| crystal | space group | case | theory | remark | result |
|---|---|---|---|---|---|
| C4H10NO5Re | Pca2_1, No. 29 | P = 1.5 GPa | HSEsol+SOC | - | calculated lowest direct bandgap 5.187 eV |
| I2Pb | - | two-dimensional (2D) nanosheet, biaxial in-plane strain ε = -1% | LDA | - | directionally averaged hole effective mass (harmonic mean) 0.890 m_0 |
| RbZnP | P-6m2 | - | BEEF-vdW | - | directionally averaged hole effective mass (harmonic mean) 0.231 m_0; isotropic shear modulus μ (Hill approximation) 23.50 GPa; E_VRH 57.05 GPa; elastic stiffness constant C11 94.77 GPa; elastic stiffness constant C12 24.75 GPa |
| AsGeSe | Pnna, No. 52 | ε_[100] = +1.5%, uniaxial | TPSSh | - | calculated lowest direct bandgap 2.298 eV |
| N3Y2 | P-3m1, No. 164 | - | LDA | - | lowest optical phonon frequency at Γ (imaginary shown as negative) 99.99 1/cm |
| Al2Bi3O9Sc | C2/m, No. 12 | - | PBEsol | doubtful | effective mass of electrons 0.27 m_0 |
| Ni9TiYZr | R3m, No. 160 | -2% biaxial strain parallel to (0001) | HSE06 | - | D(E) averaged from about 0.4 eV below to about 0.4 eV above E_F 0.610 states/eV per atom; E(ε) − E(0) 10.97 meV atom⁻¹; average in-plane stress (σ_xx + σ_yy)/2 (tensile > 0) -7.146 GPa |
| AgAu3In2Sn3 | P3m1, No. 156 | applied [11-20]–[0001] shear of +4.5% | OFR2 | - | E(ε) − E(0) 1.753 meV atom⁻¹; tangential stress 0.657 GPa |
| Bi3S9Sb2Sc | P3m1, No. 156 | - | vdW-DF-C09 | - | effective mass of electrons 0.25 m_0 |
| VWB4 | Pmmm | - | r2SCAN | - | enthalpy of formation -0.4 eV atom⁻¹ |
| ordered Hg0.5Cd0.5Se0.5Te0.5 | P3m1, No. 156 | - | r2SCAN | - | V/N 32 Å³/atom |
| ZrSb2O6F2 | P-3m1 | - | SevenNet-0+D3(BJ) (machine-learned potential) | - | bulk modulus B_0 48 GPa |
| N5Ta2W3 | Amm2, No. 38 | - | vdW-DF-cx | doubtful: it includes the strain energy of another functional's geometry | enthalpy of formation -0.9 eV atom⁻¹ |
| Li6O6U | R-3m, No. 166 | - | r2SCAN+D4 | doubtful | directionally averaged hole effective mass (harmonic mean) 2.504 m_0 |
| LiBiO3 | R3c | - | r2SCAN | - | directionally averaged hole effective mass (harmonic mean) 1.993 m_0 |
| Co2Fe5Ni5 | C2/m, No. 12 | - | optPBE-vdW | - | D(E) averaged from about 0.4 eV below to about 0.4 eV above E_F 1.001 states/eV per atom; spin polarization around the Fermi energy -43.99 %; maximum local spin moment 2.601 μ_B |